Simulation summary

A neutral hydrogen interstitial in lithium lanthanum ruthenium oxide (LiLa2RuO6) (P21/c) (40-atom cell, from the pure elements) was studied in DFT-HSE06 (remark: not the ground state; doubtful: it includes the strain energy of another functional's geometry), where its formation energy equals -0.31 eV.
The (10-10) surface of GdPdIn (P-62m) (6.6 Å film) was studied in PBEsol+SOC, where its specific surface energy equals 1.38 J/m^2.
Within DFT-r2SCAN, a neutral Ca-on-Y antisite in SrCa2YPt (P4/mmm) (30-atom cell, from the pure elements) is found to have a formation energy of 0.01 eV.
Within HISS+SOC, the (110) surface of Pb4SSe2Te (P4/mmm) (9.2 Å film) is found to have a computed smallest direct gap of 0.286 eV.
ScPSe (P4/nmm) was studied in DFT (LDA), where its ΔHf equals -1.39 eV per atom.
Within DFT-r2SCAN, Co3NiSiGe (Pmn21) (remark: doubtful) is found to have a K0 of 203 GPa.
A ruthenium substitutional on titanium in intermetallic TiCu2Al (Fm-3m) (1 in 8) was studied in DFT-r2SCAN, where its length of lattice vector a equals 5.967 angstrom, its average bond length at the dopant site (8 nearest neighbors) equals 2.644 angstrom and its atomic volume change ΔΩ/Ω0 equals -0.678 %.
A neutral Si vacancy (site 3 of 3) in WTiSi3C5 (P3m1) (40-atom cell, from the pure elements) was studied in DFT-PBEsol, where its formation energy equals 5.31 eV.
Within HSE03, the (100) surface of titanium nickel germanide (TiNiGe2) (P4/nmm) (7.4 Å film) is found to have a computed Eg of 0.00 eV.
A neutral vacancy on the iron sublattice (next to 4 Al, 2 Fe and 2 Ga) in intermetallic Fe5GaAl2 (I4/mmm) (32-atom cell) was studied in DFT-PBEsol, where its average nearest-neighbor outward relaxation at the defect site equals -0.075 angstrom and its maximum atomic displacement in the host lattice equals 0.102 angstrom.
Within DFT-PBEsol, CuAl2Se3I (Cm) (remark: without LO-TO splitting) is found to have a highest-frequency Γ mode without LO–TO splitting of 381 cm⁻¹.
Within SOGGA, a zinc substitutional on silver in intermetallic Au6AgSn5 (Pm) (1 in 4) is found to have an electronic density of states near the Fermi level (within about 0.4 eV) of 0.365 states/eV per atom.
Within SG4, the (100) surface of hafnium nickel germanide (HfNiGe) (Pnma) (12.9 Å film) is found to have an electronic density of states near the Fermi level (within about 0.2 eV) of 0.478 states/eV per atom.
Within SevenNet-l3i5 (machine-learned potential), a tin substitutional on aluminum in silver cadmium aluminum telluride (AgCdAlTe3) (Cm) (1 in 6) is found to have a substitutional energy of 0.88 eV.
In experiments on Au3Cu (phase not stated), the formation enthalpy is -16.1 kJ/mol (298 K). Within OFR2, Au3Cu (Pm-3m) (remark: doubtful: it includes the strain energy of another functional's geometry) is found to have a ΔHf of -0.02 eV per atom.
Within DFT-HSE06, intermetallic Y4Sc3(101) surface (I4/mmm) (6.8 Å film) is found to have a computed Eg of 0.00 eV.
Within vdW-DF3-opt2, WPtNi (I4mm) is found to have an electronic density of states near the Fermi level (within about 0.2 eV) of 0.854 states/eV per atom and a mean magnitude of the group velocity on the Fermi surface of 3.902 10⁵ m/s.
Within DFT-PBEsol, an iridium substitutional on cobalt in intermetallic Mn6CoPt (P4/mmm) (1 in 4) (remark: doubtful) is found to have a length of lattice vector a of 3.590 angstrom, a unit-cell edge length c of 7.153 angstrom, an average bond length at the dopant site (12 nearest neighbors) of 2.539 angstrom and an atomic volume change ΔΩ/Ω0 of 1.563 %.
YSc2CuAl3Ge2(010) surface (Amm2) (17.7 Å film) was studied in OFR2, where its workfunction equals 3.34 eV.
Within DFT-r2SCAN, a neutral vacancy on the silicon sublattice (next to 4 Ga, 1 Si and 5 W) in tungsten gallium silicide (W2GaSi3) (P4mm) (24-atom cell) is found to have an electronic density of states near the Fermi level (within about 0.4 eV) of 0.439 states/eV per atom.
intermetallic CaCuAl(100) surface (Pnma) (14.0 Å film) was studied in DFT-PBEsol, where its specific surface energy equals 1.16 J/m^2.
Within DFT-r2SCAN, a nickel substitutional on palladium (4-fold site) in palladium telluride (Pd3Te4) (I41/amd) (1 in 12) is found to have a substitutional energy of 0.42 eV.
intermetallic VIr2Al8 (Immm) was studied in DFT-PBEsol, where its θD from elastic constants equals 512.6 K.
ordered In0.375Ga0.5Al0.125Sb (Pm) was studied in DFT-r2SCAN, where its length of lattice vector a equals 7.726 angstrom, its lattice parameter b equals 4.449 angstrom and its unit-cell edge length c equals 14.76 angstrom.